{"compound": "non-crystalline Ga-Zn oxide of metal composition Ga:Zn = 1:1", "system": "O atom (neighbours Ga at 1.81 Å (which has 4 O), Zn at 1.92 Å (4 O), Zn at 2.01 Å (4 O); 3.58 Å from the defect) at an O vacancy holding one H (charge -1; as H on metal; the missing O was bonded to 2 Ga and 2 Zn; nearest metals Ga at 1.7 Å, Zn at 2.1 Å, Ga at 2.3 Å, Zn at 2.4 Å and Zn at 2.8 Å)", "method": "DFT (r2SCAN)", "remark": "such values missed their lab check; a learned potential made the glass; it may ionize in a larger cell; metals trap two of the electrons", "C_Q(¹⁷O) [MHz]": 5.42, "EFG asymmetry parameter η": 0.25}
{"compound": "crystalline InGaZnO4 (R3m) at a substitutional B doping level of 1.4×10²¹/cm³ (In-site fraction 11.1%)", "system": "crystal with separate Ga and Zn layers, neutral dopants in a periodic supercell, undoped r2SCAN lattice parameters, Cs site symmetry, without SOC", "method": "DFT (r2SCAN)", "remark": "not checked against measurements; another form is close in energy, and other methods may prefer it", "CB group velocity divided by that of the pristine host, corrected for supercell folding and taken at the level one electron per impurity atom would reach": 0.95, "unfolded CB spectral weight at EF assuming 1 e⁻ per dopant [%]": 89, "contribution of boron orbitals to the conduction band at the hypothetical Fermi surface for one electron per dopant [%]": 0.7, "host CB weight on the substitution site before doping (at EF for one electron per dopant) [%]": 3.0}
{"compound": "B1-MgO/B1-ZnO (001) superlattice", "system": "2/2 cation-layer repeat, stress σ = 0, SG P4/nmm, axes apc ≤ bpc", "method": "DFT (PBEsol)", "remark": "not checked against measurements", "a-axis lattice constant [angstrom]": 4.244, "b [angstrom]": 4.244, "unit-cell edge length c [angstrom]": 4.235, "cell volume per formula unit [Å³]": 19.07}
{"compound": "addition reaction RuOF4 + SiH4 → RuH(SiH3O)F4 in the gas phase", "method": "r²SCAN-D4 on a saddle from the learned potential OrbMol-v2", "remark": "not checked against measurements; DFT didn't confirm this saddle", "Eel(TS) − ΣE_el(isolated reactants) for the singlet path [kJ/mol]": 73.0}
{"compound": "adsorbed SiICH3 splitting into adsorbed CH3 and SiI on tetragonal MoSi2(110) with Mo/Si termination", "method": "rev-vdW-DF2", "remark": "not checked against measurements", "reaction energy at infinite separation of the adsorbed species [eV]": 0.33}
{"compound": "reaction Ni(CO)4(g) + Al(CH3)3(g) → NiAl(s) + 3/2 C2H6(g) + 4 CO(g)", "method": "rev-vdW-DF2", "remark": "this method missed its lab check, putting depositions too far uphill", "ΔE_elec of reaction [eV]": 0.59, "Gibbs reaction energy at 200 °C, all gases at 1 bar each [eV]": -1.39, "Gibbs reaction energy at 300 °C, all gases at 1 bar each [eV]": -1.79, "Gibbs reaction energy at 400 °C, all gases at 1 bar each [eV]": -2.18}
{"compound": "SiBrN(CH3)2* → N(CH3)2* + SiBr* on the Si-terminated HfSi(210) surface (b < c < a)", "method": "r²SCAN+rVV10//rev-vdW-DF2", "remark": "not checked against measurements", "reaction energy at infinite separation of the adsorbed species [eV]": 0.58}
{"compound": "V_O defect in the interface region of Al2O3 on In0.5Ga0.5As(110)", "system": "3.3 Å into the amorphous Al2O3 from interface 2, the lower (110) face of In0.5Ga0.5As against Al2O3, at a site bonded to 3 Al, Fermi level at the VBM of In0.5Ga0.5As, against O2 molecules", "method": "hybrid DFT (HSE06)", "remark": "one site in one model; not checked against measurements", "E_f (q = 0) [eV]": 6.34}
{"compound": "amorphous HfO2/amorphous SiO2 stack sandwiched between TiN(001) electrodes with 1.7 additional oxygen atoms/nm²", "system": "N atom (bonded to 6 Ti at 2.07 to 2.12 Å; 3.0 Å from the defect's centre; 2.1 Å into the electrode from the electrode's outer plane against the amorphous HfO2) at an N vacancy (4.2 Å into the electrode from the electrode's outer plane against the amorphous HfO2) in a stack", "method": "PBEsol ΔSCF on r²SCAN geometries", "remark": "atoms' shifts narrowly missed their lab check; one small model of the interface; the stack has a lower, rebuilt form", "N 1s BE (vs. EF, calibrated to one measured line) [eV]": 397.55, "ΔBE of N 1s (reference: mean line inside the electrode, defect absent) [eV]": 0.15, "N 1s ΔBE (initial-state part, ref. mean BE inside the electrode without the defect) [eV]": 0.08, "contribution of final-state effects to the nitrogen 1s XPS shift from the mean peak position inside the electrode of the defect-free system [eV]": 0.07}
{"compound": "Ga dangling bond (backed by three N) with the Ga replaced by Si, near the interface of Si3N4 on the polar faces of GaN", "system": "Si3N4/GaN interface 1, gallium-polar (0001) orientation of the GaN, 0.6 Å into the GaN", "method": "HISS", "remark": "one site in one model; a hybrid's energy for a metal is a doubtful reference; not checked against measurements", "passivation reaction energy (negative if exothermic) exchanging atoms with Si and α-Ga (Fermi level at mid-gap of GaN) [eV]": -0.08}
{"compound": "Pd on W's site in amorphous W64B20N16", "system": "mean over sites", "method": "PBEsol on r²SCAN geometries", "remark": "not checked against measurements; a learned potential made the glass; sites were chosen for an easy hop of the host's atom", "attractive interaction energy with a neighbouring W vacancy (negative if repulsive) [eV]": 0.31, "energy barrier for hopping into an adjacent W vacancy [eV]": 0.32, "difference in vacancy-mediated diffusion activation energy from W self-diffusion, taken as barrier difference less vacancy binding energy [eV]": -0.73}
{"compound": "ordered Hf0.5Zr0.5O2", "space_group": "Pc, no. 7", "system": "defect pair of Sc on the Hf site and N on the O site, polar orthorhombic phase, Hf and Zr in alternate (001) planes, charge 0, on the O site with 2 Hf at 2.04 to 2.13 Å and 1 Zr at 2.17 Å, atom: N with 1 O at 1.52 Å, 1 Hf at 2.13 Å, 1 Sc at 2.21 Å and 2 Zr at 2.25 to 2.84 Å, part of the defect", "method": "r²SCAN ΔSCF", "remark": "such values missed their lab check", "N 1s core-level binding energy shift relative to substitutional N on the O site in charge state -1 [eV]": 2.33, "initial-state contribution to the N 1s core-level shift relative to substitutional N on the O site in charge state -1 [eV]": 2.11, "core-hole screening contribution to the N 1s binding-energy shift with respect to substitutional N_O with charge -1 [eV]": 0.22}